Simulation summary

Within HSE06, TlCsO₂ (R3̄m, #166) is found to have a computed minimum vertical gap between the valence and conduction bands of 2.28 eV.
Within r2SCAN+rVV10, LaI2 (I4/mmm) is found to have a theoretical density of 6.02 g/cm³, a ΔE vs. competing phases of 9 meV atom⁻¹, a cohesive energy per atom of 4.02 eV atom⁻¹ and a DOS at the Fermi level of 0.38 per eV per atom.
bismuth indate (BiInO₃) (R3c, #161) was studied in r2SCANh, where its computed band-gap energy equals 4.28 eV.
Within r2SCANh, PdBa₂H₄ (Pnma, #62) is found to have a computed minimum vertical gap between the valence and conduction bands of 2.50 eV, a theoretical density of 5.42 g/cm³ and a ΔE vs. competing phases of -23 meV atom⁻¹.